{"formula": "film of face-centered cubic Pd (100) on tetragonal SrNb4O6 (001)", "xc": "r2SCAN+rVV10", "work of separation (WoS) [J m⁻²]": 1.98, "closest atomic contact across the interface [angstrom]": 2.50, "CPD [eV]": 2.13}
{"formula": "InSb0.6875As0.3125/InSb, strained to InSb0.6875As0.3125 (001)", "xc": "HSE06 + spin-orbit coupling", "remark": "a layer has next to no gap", "conduction band step from InSb0.6875As0.3125 to InSb [eV]": 0.372, "valence band step from InSb to InSb0.6875As0.3125 [eV]": -0.200, "calculated band gap Eg of InSb0.6875As0.3125 [eV]": -0.062, "calculated band gap Eg of InSb [eV]": 0.111}